Simulation summary

compound & symmetry & system & theory & remark & energy of formation [eV per atom] \\
\hline
orthorhombic Ta3WAl12 & Immm & - & r²SCAN & - & -0.3 \\
monoclinic Ti4W & P21/m & - & r²SCAN & - & 0.1 \\
tetragonal Cs2YbCl4 & I4/mmm & - & HSE & - & -2.3 \\
rhombohedral RhCo3 & R-3m & - & WC & doubtful: it includes the strain energy of another functional's geometry & 0.1 \\
hexagonal Ti2CSb & P63/mmc & - & TM & doubtful: it includes the strain energy of another functional's geometry & -0.8 \\
rhombohedral TiTa3Nb2Ge3 & R3 & - & MS1 & - & 0.0 \\
triclinic Zr3Ti3N & P1 & - & GGA-PBEsol & - & -0.6 \\
SnGe5Si2 & I-4 & - & DFT-LDA & - & 0.0 \\
Ag2Pt2AlGa & Pm & - & WC & doubtful: it includes the strain energy of another functional's geometry & -0.4 \\
rhombohedral ordered Ga0.6Al0.4P0.4Sb0.6 & R3m & - & DFT-LDA & doubtful: it includes the strain energy of another functional's geometry & -0.2 \\
Sc3Zn4Sn2 & P-62m & - & MS2 & doubtful: it includes the strain energy of another functional's geometry & -0.5 \\
alpha-VIr & Cmmm & - & MS1 & doubtful: it includes the strain energy of another functional's geometry & -0.6 \\
monoclinic PtPdSe4 & C2/m & - & TPSS & doubtful: it includes the strain energy of another functional's geometry & -0.3 \\
TiRu4Si2Ge & Pmmm & - & mBEEF & - & -0.7 \\
Hf3TiBr10I2 & Cm & - & SevenNet-0 (machine-learned potential) & doubtful: it includes the strain energy of another functional's geometry & -1.4 \\
rhombohedral CaNiO3 & R-3c & - & HSE & doubtful: it includes the strain energy of another functional's geometry & -1.6 \\
orthorhombic TiW2NbO8 & Cmm2 & - & OFR2 & doubtful: it includes the strain energy of another functional's geometry & -2.4 \\
rhombohedral Zr2PS2 & R-3m & freestanding sheet, 1L & r²SCAN & doubtful: it includes the strain energy of another functional's geometry & -1.7 \\
hexagonal ScPt2Zn & P63/mmc & - & MS-B86bl & doubtful: it includes the strain energy of another functional's geometry & -0.9 \\
orthorhombic TiMoSi & Pnma & - & HSE & doubtful: it includes the strain energy of another functional's geometry & -0.7 \\
tetragonal RaMnSbF & P4/nmm & - & SOGGA & not the ground state; doubtful: it includes the strain energy of another functional's geometry & -1.5 \\
monoclinic ordered GaSc0.5Al1.5N2P & Cm & - & r²SCAN & - & -0.8 \\
orthorhombic ordered CdS0.75Se0.25 & Pmn21 & - & GGA-PBEsol & - & -0.6 \\
monoclinic IrRh5Co8 & C2 & - & r²SCAN & doubtful & 0.0 \\